Calculated properties

BiGaTeO$_6$ (space group #149) was studied in DFT (PBEsol), where its elastic stiffness coefficient c$_{13}$ equals 95.61 GPa, its elastic stiffness coefficient c$_{33}$ equals 177.4 GPa, its elastic stiffness coefficient c$_{44}$ equals 73.03 GPa, its Voigt-Reuss-Hill Poisson ratio ν$_{VRH}$ equals 0.306, its speed of sound (longitudinal, polycrystalline) equals 5.662 km s⁻¹ and its transverse wave speed c$_T$ in a polycrystalline solid equals 2.996 km s⁻¹.

Within DFT (PBEsol), RuPt$_4$Ni$_3$ (space group #139) is found to have an elastic stiffness coefficient c$_{13}$ of 203.0 GPa, an elastic stiffness coefficient c$_{33}$ of 349.7 GPa, an elastic stiffness coefficient c$_{44}$ of 140.6 GPa, a largest atomic spin magnetic moment of 0.556 μ_B, a Voigt-Reuss-Hill Poisson ratio ν$_{VRH}$ of 0.310 and a speed of sound (longitudinal, polycrystalline) of 4.998 km s⁻¹.

Within DFT (PBEsol), ScCr$_2$B$_6$ (space group #191) is found to have an elastic stiffness coefficient c$_{13}$ of 114.8 GPa, an elastic stiffness coefficient c$_{33}$ of 419.6 GPa, an elastic stiffness coefficient c$_{44}$ of 205.8 GPa, a largest atomic spin magnetic moment of 1.437 μ_B, a Voigt-Reuss-Hill Poisson ratio ν$_{VRH}$ of 0.174 and a speed of sound (longitudinal, polycrystalline) of 10.43 km s⁻¹.

Within r2SCAN meta-GGA, Mn$_4$FePtCo$_4$ (space group #99) is found to have an elastic stiffness coefficient c$_{13}$ of 143.9 GPa, an elastic stiffness coefficient c$_{33}$ of 240.2 GPa, an elastic stiffness coefficient c$_{44}$ of 135.7 GPa, a largest atomic spin magnetic moment of 3.300 μ_B, a Voigt-Reuss-Hill Poisson ratio ν$_{VRH}$ of 0.272 and a speed of sound (longitudinal, polycrystalline) of 5.620 km s⁻¹.

Within r2SCAN meta-GGA, Mn7CuO8 (space group P4/mmm) (remark: not the ground state) is found to have an elastic stiffness coefficient c$_{13}$ of 140.3 GPa, an elastic stiffness coefficient c$_{33}$ of 160.9 GPa, an elastic stiffness coefficient c$_{44}$ of 63.70 GPa, a largest atomic spin magnetic moment of 4.342 μ_B, a Voigt-Reuss-Hill Poisson ratio ν$_{VRH}$ of 0.367 and a speed of sound (longitudinal, polycrystalline) of 6.382 km s⁻¹.

Ca$_2$LaTaO$_6$ (space group #148) was studied in SOGGA, where its elastic stiffness coefficient c$_{13}$ equals 75.81 GPa, its elastic stiffness coefficient c$_{33}$ equals 192.8 GPa, its elastic stiffness coefficient c$_{44}$ equals 58.76 GPa, its Voigt-Reuss-Hill Poisson ratio ν$_{VRH}$ equals 0.297, its speed of sound (longitudinal, polycrystalline) equals 6.132 km s⁻¹ and its transverse wave speed c$_T$ in a polycrystalline solid equals 3.296 km s⁻¹.

Within DFT (PBEsol), MgCd$_3$Zn$_2$S$_6$ (space group #156) (on the lattice of MgCd3Zn2Se6) is found to have an elastic stiffness coefficient c$_{13}$ of 14.40 GPa, an elastic stiffness coefficient c$_{33}$ of 73.17 GPa, an elastic stiffness coefficient c$_{44}$ of 19.17 GPa, a Voigt-Reuss-Hill Poisson ratio ν$_{VRH}$ of 0.234, a speed of sound (longitudinal, polycrystalline) of 4.071 km s⁻¹ and a transverse wave speed c$_T$ in a polycrystalline solid of 2.400 km s⁻¹.

Within DFT (PBEsol), ZnTiN$_2$ (space group #156) is found to have an elastic stiffness coefficient c$_{13}$ of 116.0 GPa, an elastic stiffness coefficient c$_{33}$ of 426.5 GPa, an elastic stiffness coefficient c$_{44}$ of 46.36 GPa, a Voigt-Reuss-Hill Poisson ratio ν$_{VRH}$ of 0.376, a speed of sound (longitudinal, polycrystalline) of 7.203 km s⁻¹ and a transverse wave speed c$_T$ in a polycrystalline solid of 3.211 km s⁻¹.

Within DFT (PBEsol), Sc2TeS (space group P4/mmm) (on the lattice of Sc2TeSe) is found to have an elastic stiffness coefficient c$_{13}$ of 17.41 GPa, an elastic stiffness coefficient c$_{33}$ of 165.6 GPa, an elastic stiffness coefficient c$_{44}$ of 17.16 GPa, a Voigt-Reuss-Hill Poisson ratio ν$_{VRH}$ of 0.287, a speed of sound (longitudinal, polycrystalline) of 4.862 km s⁻¹ and a transverse wave speed c$_T$ in a polycrystalline solid of 2.656 km s⁻¹.

Within vdW-DF-cx, ZrIr$_2$Pt (space group #123) is found to have an elastic stiffness coefficient c$_{13}$ of 214.2 GPa, an elastic stiffness coefficient c$_{33}$ of 415.9 GPa, an elastic stiffness coefficient c$_{44}$ of 202.6 GPa, a Voigt-Reuss-Hill Poisson ratio ν$_{VRH}$ of 0.263, a speed of sound (longitudinal, polycrystalline) of 5.268 km s⁻¹ and a transverse wave speed c$_T$ in a polycrystalline solid of 2.987 km s⁻¹.

Within DFT (PBEsol), BiAg3Rb2KSb (space group R3m) is found to have an elastic stiffness coefficient c$_{13}$ of 11.39 GPa, an elastic stiffness coefficient c$_{33}$ of 36.39 GPa, an elastic stiffness coefficient c$_{44}$ of 8.50 GPa, a Voigt-Reuss-Hill Poisson ratio ν$_{VRH}$ of 0.322, a speed of sound (longitudinal, polycrystalline) of 2.304 km s⁻¹ and a transverse wave speed c$_T$ in a polycrystalline solid of 1.180 km s⁻¹.

Within r2SCAN meta-GGA, Ti2InSi (space group P4/mmm) (on the lattice of Ti2InGa) is found to have an elastic stiffness coefficient c$_{13}$ of 55.89 GPa, an elastic stiffness coefficient c$_{33}$ of 189.6 GPa, an elastic stiffness coefficient c$_{44}$ of 64.61 GPa, a Voigt-Reuss-Hill Poisson ratio ν$_{VRH}$ of 0.316, a speed of sound (longitudinal, polycrystalline) of 5.269 km s⁻¹ and a transverse wave speed c$_T$ in a polycrystalline solid of 2.735 km s⁻¹.